Calculated properties

| Formula | Symmetry | Theory | Result | experiment |
|---|---|---|---|---|
| SrV3O9 | C2221 | r2SCAN+U | theoretical density 2.89 g cm⁻³; ΔE vs. competing phases 122 meV/atom | - |
| tetragonal CaCu2P2 | I4/mmm | DFT (r2SCAN) | theoretical density 4.90 g cm⁻³; ΔE vs. competing phases 20 meV/atom; cohesive energy (E_coh) 3.99 eV per atom; Fermi-level density of states 0.24 per eV per atom | - |
| cubic Ba3Nb4O12 | Im-3m | DFT (r2SCAN) | theoretical density 6.09 g cm⁻³; ΔE vs. competing phases 11 meV/atom; cohesive energy (E_coh) 6.58 eV per atom; Fermi-level density of states 0.20 per eV per atom | - |
| tetragonal Zr2Co5AlB2 | P4/mbm | DFT (r2SCAN) | theoretical density 7.60 g cm⁻³; ΔE vs. competing phases 22 meV/atom; cohesive energy (E_coh) 5.60 eV per atom; Fermi-level density of states 0.33 per eV per atom | - |
| orthorhombic bixbyite Mn2O3 | - | r2SCAN+U | theoretical density 4.94 g cm⁻³; ΔE vs. competing phases -12 meV/atom | density = 4.89 g/cm³ (α, 298 K) |
| rhombohedral Mg2ScSbO6 | R3 | DFT (r2SCAN) | theoretical density 4.71 g cm⁻³; ΔE vs. competing phases -4 meV/atom; cohesive energy (E_coh) 5.45 eV per atom | - |
| monoclinic Mn2NbS6 | C2/m | DFT (r2SCAN) | theoretical density 3.67 g cm⁻³; ΔE vs. competing phases 53 meV/atom; cohesive energy (E_coh) 4.28 eV per atom; Fermi-level density of states 0.31 per eV per atom | - |
| tetragonal Ca2Ta5O9 | P4/mmm | DFT (r2SCAN) | theoretical density 9.28 g cm⁻³; ΔE vs. competing phases 124 meV/atom; cohesive energy (E_coh) 7.04 eV per atom; Fermi-level density of states 0.14 per eV per atom | - |
| KLi2Sb | Pmmn | r2SCAN+rVV10 | theoretical density 2.68 g cm⁻³; ΔE vs. competing phases -17 meV/atom; cohesive energy (E_coh) 2.43 eV per atom | - |
| Sc6Ni2Si | Immm | DFT (r2SCAN) | theoretical density 3.97 g cm⁻³; ΔE vs. competing phases 39 meV/atom; cohesive energy (E_coh) 4.66 eV per atom; Fermi-level density of states 0.68 per eV per atom | - |
| rhombohedral Fe15GaGe4 | R-3m | DFT (r2SCAN) | theoretical density 8.32 g cm⁻³; ΔE vs. competing phases 65 meV/atom; cohesive energy (E_coh) 4.44 eV per atom; Fermi-level density of states 0.77 per eV per atom | - |
| hexagonal ZrV6P4 | P-6m2 | DFT (r2SCAN) | theoretical density 5.77 g cm⁻³; ΔE vs. competing phases 48 meV/atom; cohesive energy (E_coh) 5.25 eV per atom; Fermi-level density of states 0.52 per eV per atom | - |
| CuAgAu2 | P4/mmm | DFT (r2SCAN) | theoretical density 14.72 g cm⁻³; ΔE vs. competing phases -2 meV/atom; cohesive energy (E_coh) 3.47 eV per atom; Fermi-level density of states 0.27 per eV per atom | - |
| tetragonal Ra4Nb4O11 | P4/mmm | DFT (r2SCAN) | theoretical density 8.43 g cm⁻³; ΔE vs. competing phases 91 meV/atom; cohesive energy (E_coh) 6.13 eV per atom; Fermi-level density of states 0.24 per eV per atom | - |
| monoclinic Al2S3 | Cc | r2SCAN+rVV10 | theoretical density 2.33 g cm⁻³; cohesive energy (E_coh) 4.59 eV per atom | Al2S3 (P61): cohesive energy = 4.59 eV per atom (heats of formation); Al2S3 (hexagonal, P63mc): density = 2.37 g/cm³ |
| monoclinic AgZnInTe3 | Cm | DFT (r2SCAN) | theoretical density 5.77 g cm⁻³; ΔE vs. competing phases 15 meV/atom; cohesive energy (E_coh) 2.68 eV per atom | - |
| tetragonal LaYMn4Si4 | P4/mmm | DFT (r2SCAN) | theoretical density 5.26 g cm⁻³; ΔE vs. competing phases 4 meV/atom; cohesive energy (E_coh) 4.59 eV per atom; Fermi-level density of states 0.53 per eV per atom | - |
| orthorhombic Y2Co2SiC | Immm | DFT (r2SCAN) | theoretical density 5.63 g cm⁻³; ΔE vs. competing phases 0 meV/atom; cohesive energy (E_coh) 5.54 eV per atom; Fermi-level density of states 0.18 per eV per atom | - |
| hexagonal GdZnGe | P63/mmc | DFT (r2SCAN) | theoretical density 7.93 g cm⁻³; ΔE vs. competing phases -69 meV/atom; cohesive energy (E_coh) 3.86 eV per atom; Fermi-level density of states 0.16 per eV per atom | - |
| paratellurite (TeO2) | - | DFT (r2SCAN) | theoretical density 5.86 g cm⁻³; ΔE vs. competing phases -63 meV/atom; cohesive energy (E_coh) 3.71 eV per atom | density = 6 g/cm³ (paratellurite, 293 K), cohesive energy = 241.8 kcal/mol |
| cubic Y3RuIn | Pm-3m | DFT (r2SCAN) | theoretical density 5.44 g cm⁻³; ΔE vs. competing phases 226 meV/atom; cohesive energy (E_coh) 4.46 eV per atom; Fermi-level density of states 0.65 per eV per atom | - |
| triclinic AgMnF6 | P-1 | DFT (r2SCAN) | theoretical density 4.54 g cm⁻³; ΔE vs. competing phases -53 meV/atom; cohesive energy (E_coh) 3.58 eV per atom | - |
| monoclinic Rb3BS3 | P21/c | r2SCAN+rVV10 | theoretical density 2.97 g cm⁻³; ΔE vs. competing phases -126 meV/atom; cohesive energy (E_coh) 3.81 eV per atom | - |
| tetragonal ZrMnPt6 | P4/mmm | DFT (r2SCAN) | theoretical density 17.47 g cm⁻³; ΔE vs. competing phases -5 meV/atom; cohesive energy (E_coh) 6.20 eV per atom; Fermi-level density of states 0.68 per eV per atom | - |
| B2 YCu | - | DFT (r2SCAN) | theoretical density 6.10 g cm⁻³; cohesive energy (E_coh) 4.23 eV per atom; Fermi-level density of states 0.534 per eV per atom | - |
| triclinic RbBr4 | P1 | r2SCAN+rVV10 | theoretical density 3.75 g cm⁻³; ΔE vs. competing phases 28 meV/atom; cohesive energy (E_coh) 2.17 eV per atom | - |
| monoclinic C9H11O2N3S | Cc | r2SCAN+D4 | theoretical density 1.54 g cm⁻³; ΔE vs. competing phases 221 meV/atom | - |
| rhombohedral YPaC2 | R-3m | DFT (r2SCAN) | theoretical density 8.54 g cm⁻³; ΔE vs. competing phases -47 meV/atom; cohesive energy (E_coh) 7.01 eV per atom; Fermi-level density of states 0.13 per eV per atom | - |
| orthorhombic Na2AgAs | Cmcm | DFT (r2SCAN) | theoretical density 4.21 g cm⁻³; ΔE vs. competing phases -57 meV/atom; cohesive energy (E_coh) 2.45 eV per atom | - |
| orthorhombic Rb2LaNb2O7 | Cmcm | DFT (r2SCAN) | theoretical density 5.54 g cm⁻³; ΔE vs. competing phases -25 meV/atom; cohesive energy (E_coh) 6.10 eV per atom; Fermi-level density of states 0.10 per eV per atom | - |
| cubic CrFe3 | Pm-3m | OFR2 | theoretical density 8.47 g cm⁻³; Fermi-level density of states 0.91 per eV per atom | - |
| thortveitite-type Zn2V2O7 | - | DFT (r2SCAN) | theoretical density 4.30 g cm⁻³; ΔE vs. competing phases 23 meV/atom; cohesive energy (E_coh) 5.15 eV per atom | - |